First-principles data

[transition-state theory on optB88-vdW//r2SCAN+rVV10] Ru (0001), bare, reaction [C7H18NSi]* + Ru(EtCp)2 → EtCp* + [C7H18NSi]Ru(EtCp)* (Ru(EtCp)2 = bis(ethylcyclopentadienyl)ruthenium) at a full inhibitor layer of (diethylamino)trimethylsilane (bound by SiMe3(NEt2) → SiC7H18N* + ½ H2; 1.9 per nm²), surface cell area 1.57 nm², p = 10 Pa (remark: not checked against measurements; from a constrained structure, not a true saddle; with estimated vibrations): base-10 logarithm of the unimolecular rate constant from the adsorbed state in s⁻¹ at 250 °C = -33.5
[transition-state theory on optB88-vdW//r2SCAN+rVV10] (0001) surface of wurtzite CoO bearing 5.7 bridging OH groups per square nanometre, representing cobalt native oxide, reaction MoO2Cl2 → MoO2Cl* + Cl* at a full inhibitor layer of acetylacetone (enol) (bound by Hacac + OH* → C5H7O2* + H2O; 2.8 per nm²), surface cell area 1.40 nm², p = 10 Pa (remark: not checked against measurements; a lower path may exist; from a constrained structure, not a true saddle; its electronic state is in doubt; the top may be a constrained point on the way into the layer; this method nearly closes the oxide's gap; with estimated vibrations): base-10 logarithm of the unimolecular rate constant from the adsorbed state in s⁻¹ at 400 °C = -0.2
[transition-state theory on r2SCAN+rVV10] clean NiAl (110) facet, reaction Ru(tmm)(CO)3 → Ru(CO)3* + tmm* (Ru(tmm)(CO)3 = tricarbonyl(trimethylenemethane)ruthenium), surface cell area 0.92 nm², p = 10 Pa (remark: this method missed its lab check on sticking probabilities; a higher saddle may lie on the way; the adsorbed molecule has a nearly broken bond; the product can fall back, so it assumes a further step that takes 1 s; the saddle covers only part of the step; the saddle may be that of another motion): log10 of the site-normalized net reaction rate in s⁻¹ at 150 °C, with competing channels neglected = 3.9, log10 of the site-normalized net reaction rate in s⁻¹ at 250 °C, with competing channels neglected = 3.7, log10 of the site-normalized net reaction rate in s⁻¹ at 350 °C, with competing channels neglected = 2.3, log10 of the site-normalized net reaction rate in s⁻¹ at 450 °C, with competing channels neglected = 0.3
[transition-state theory on rev-vdW-DF2//r2SCAN+rVV10] Cu (100), bare, reaction MoCl5 → MoCl4* + Cl*, surface cell area 1.01 nm², p = 10 Pa (remark: this method missed its lab check on sticking probabilities; the saddle may be that of another motion): Arrhenius activation energy for reaction from the adsorbed state (250 °C) = 0.22 eV, base-10 logarithm of the unimolecular rate constant from the adsorbed state in s⁻¹ at 250 °C = 10.7, base-10 logarithm of the reverse rate coefficient in s⁻¹ at 250 °C = 8.1, log10 of the forward turnover frequency in s⁻¹ at 250 °C, neglecting the reverse reaction = 4.1
[HSE06-D3(BJ)//r2SCAN+rVV10] chlorinated monoclinic HfO2(-111), with 2.3 terminal Cl and 6.9 bridging Cl per nm², reaction Cl* + HfCp(NMe2)3 → NMe2* + Hf(C5H5)Cl(NMe2)2 (HfCp(NMe2)3 = (cyclopentadienyl)tris(dimethylamido)hafnium), 1.31 nm² cell (remark: not checked against measurements; includes the strain of a crowded layer): reaction energy to the adsorbed products, relative to the separated reactants = -0.89 eV, reaction energy including product desorption, relative to the separated reactants = 0.02 eV, by-product desorption energy = 0.91 eV
[r2SCAN+rVV10] amorphous SiO2 with 4.1×10¹⁴ OH/cm², MoO2Cl2 adsorbed on a full inhibitor layer of (dimethylamino)dimethyl(octyl)silane (bound by SiMe2(nOct)(NMe2) + H* → SiC10H23* + C2H7N; 2.8 per nm²), less one molecule per cell,, in-plane cell area 1.45 nm² (remark: one patch of a glass that a learned potential made; the reference layer relaxed to a lower form; the slab has a lower form): shortest Mo–O distance between the molecule and the surface (Mo in the molecule, O in the surface) = 2.52 Å, height of the precursor Mo atom above the topmost heavy atom of the undisturbed layer = -5.7 Å, Bader net charge of the adsorbate = -0.04 e
[transition-state theory on optB88-vdW//r2SCAN+rVV10] clean TiN (100) facet, dicarbonyl(methylcyclopentadienyl)(nitrosyl)molybdenum adsorbed on a full inhibitor layer of aniline (bound by aniline → C6H6N* + ½ H2; 4.5 per nm²), surface cell area 1.78 nm², p = 10 Pa (remark: not checked against measurements; its electronic state is in doubt; with estimated vibrations): lg θeq for molecular adsorption at 250 °C, with no reactions considered = -8.8
[transition-state theory on optB88-vdW//r2SCAN+rVV10] amorphous Al2O3 with 7.2 OH per nm², (cyclopentadienyl)indium adsorbed on a full inhibitor layer of aniline (bound by aniline + OH* → C6H6N* + H2O; 4.5 per nm²), 1.11 nm² cell, gas at 10 Pa (remark: not checked against measurements; one patch of a glass that a learned potential made; the slab has a lower form; with estimated vibrations): lg θeq for molecular adsorption at 250 °C, with no reactions considered = -8.7
[HSE06-D3(BJ)//r2SCAN+rVV10] a-WO3 surface (4.1 OH nm⁻²) representing the native oxide of tungsten, reaction C6H11O* + H2O → C6H12O + OH* at a full inhibitor layer of 3-hexyne (bound by hexyne + H* → C6H11*; 2.7 per nm²), in-plane cell area 1.46 nm² (remark: r2SCAN+rVV10 missed its lab check on layers' densities and losses; one patch of a glass that a learned potential made): surface reaction barrier starting from the adsorbed state = 1.60 eV, saddle-point energy relative to the isolated reactants = 1.28 eV, reaction energy to the adsorbed products, relative to the separated reactants = 0.19 eV, reaction energy including product desorption, relative to the separated reactants = 0.62 eV, by-product desorption energy = 0.43 eV
[transition-state theory on HSE06-D3(BJ)//r2SCAN+rVV10] H/4H-SiC(0001) (one H on every first-layer Si), reaction Mo(PhEt)2 → Mo(PhEt)* + PhEt (Mo(PhEt)2 = bis(ethylbenzene)molybdenum), surface cell area 0.98 nm², p = 10 Pa (remark: r2SCAN+rVV10 missed its lab check on sticking probabilities; a lower path may exist; on the hexagonally stacked one of this polytype's two terraces): base-10 logarithm of the reverse rate coefficient in s⁻¹ at 250 °C = 8.4
[rev-vdW-DF2//r2SCAN+rVV10] model native oxide of copper, Cu2O(100) with 5.6 bridging OH per nm², holding the surface product of O-H* + WF6 → O-WF5* + HF, H2 adsorbed, in-plane cell area 1.43 nm² (remark: not checked against measurements): molecular E_ads, negative for exothermic adsorption = -0.07 eV
[optB88-vdW//r2SCAN+rVV10] OH/H-terminated Si0.5Ge0.5(100) (Si-OH and Ge-H on every dimer, alternating from side to side along the row), reaction MoCl5 → MoCl4* + Cl* (opening one of the surface's Si-Ge bonds), in-plane cell area 1.22 nm² (remark: r2SCAN+rVV10 missed its lab check on barriers; one random arrangement of the alloy): surface reaction barrier starting from the adsorbed state = 1.12 eV, saddle-point energy relative to the isolated reactants = -0.58 eV